DFT results

monoclinic HfO2, F-Y pair (FO–YHf), charge +1, spin 1/2, on the O site with 3 Hf at a mean 2.08 Å, about C1 symmetry, nucleus: O with 2 Hf at 2.13 to 2.15 Å and 1 Y at 2.40 Å, with the most spin by r²SCAN on HSE06 geometries (remark: in a test radical the isotropic part was over 25% off the all-electron value) => isotropic ¹⁷O HFCC -76.6 MHz, axial component of the ¹⁷O hyperfine tensor, (A∥ − A_iso)/2 -93.4 MHz
m-ZrO2, F-Ti pair (FO–TiZr), charge -1, spin 1, on the O site with 3 Zr at a mean 2.09 Å, about C1 symmetry, nucleus: O with 3 Zr at 2.12 to 2.20 Å and 1 Ti at 2.24 Å, 2.24 Å from the atom with the most spin by r²SCAN on HSE06 geometries (remark: in a test radical the isotropic part was over 25% off the all-electron value) => isotropic ¹⁷O HFCC 0.44 MHz, axial component of the ¹⁷O hyperfine tensor, (A∥ − A_iso)/2 -0.93 MHz
theta-Al2O3, Hf-Hf pair (HfAl–HfAl), charge +1, spin 1/2, on the Al site with 6 O at a mean 1.93 Å and the Al site with 6 O at a mean 1.93 Å, about Cs symmetry, nucleus: O with 1 Al at 1.74 Å and 2 Hf at 2.07 Å, 2.07 Å from the atom with the most spin by DFT-HSE06 => isotropic ¹⁷O HFCC 2.79 MHz, axial component of the ¹⁷O hyperfine tensor, (A∥ − A_iso)/2 -8.08 MHz, oxygen-17 quadrupole coupling constant (QCC) -1.49 MHz, asymmetry of the EFG tensor 0.86, integrated spin magnetization in the atom's Voronoi volume 0.084 electrons, local p-channel spin population (PAW-sphere projection) 0.014 electrons
low quartz (SiO2), Zr-F pair (Zr_Si–F_i), charge 0, spin 1/2, about C1 symmetry, nucleus: O with 1 Si at 1.67 Å and 1 Zr at 2.16 Å, with the most spin by r²SCAN on HSE06 geometries (remark: in a test radical the isotropic part was over 25% off the all-electron value) => isotropic ¹⁷O HFCC -85.4 MHz, axial component of the ¹⁷O hyperfine tensor, (A∥ − A_iso)/2 -114 MHz